r²SCAN gives Ba₂O₆SrTe (space group #148) a total magnetic moment per atom of 0.0 μ_B/atom. r²SCAN gives Ti2Ni (space group Cmmm) a total magnetic moment per atom of 0.0 μ_B/atom. r2SCAN+D4 predicts that F₇Si₂ (space group #12) has a total magnetic moment per atom of 0.0 μ_B/atom. r2SCAN+rVV10 gives K₂O₃Rb₂ (space group #65) a total magnetic moment per atom of 0.0 μ_B/atom. r²SCAN predicts that rubidium calcium copper fluoride (Rb₂CaCuF₆) (space group #123) (remark: the magnetic order is undecided) has a total magnetic moment per atom of 0.0 μ_B/atom. r²SCAN predicts that strontium zirconium tin oxide (Sr₂ZrSnO₆) (space group #14) has a total magnetic moment per atom of 0.0 μ_B/atom. r²SCAN gives lithium iridium boride (LiIrB) (space group #62) a total magnetic moment per atom of 0.0 μ_B/atom. r2SCAN+U gives CaMn4O5 (space group I4/m) a total magnetic moment per atom of 0.0 μ_B/atom. r2SCAN+rVV10 predicts that CI₂La₃ (space group #12) has a total magnetic moment per atom of 0.0 μ_B/atom. r2SCAN+rVV10 gives aluminum chromium oxide (AlCrO₃) (space group #155) a total magnetic moment per atom of 0.0 μ_B/atom. PBE gives neodymium tin sulfide (Nd₂SnS₅) (space group #55) (remark: 4f moments left out) a total magnetic moment per atom of 0.0 μ_B/atom. r²SCAN gives NaTl3 (space group Fm-3m) a total magnetic moment per atom of 0.0 μ_B/atom. r²SCAN predicts that Lu2Rh3Ge5 (space group C2/c) has a total magnetic moment per atom of 0.0 μ_B/atom. r²SCAN predicts that Rb2TcOF4 (space group Cmcm) has a total magnetic moment per atom of 0.0 μ_B/atom. r²SCAN gives Lu₃Mg₂ZnGa₃ intermetallic (space group #38) a total magnetic moment per atom of 0.0 μ_B/atom. r2SCAN+U+rVV10 gives rubidium nickel tungsten chloride (RbNiWCl₆) (space group #149) (remark: the magnetic order is undecided) a total magnetic moment per atom of 0.1 μ_B/atom.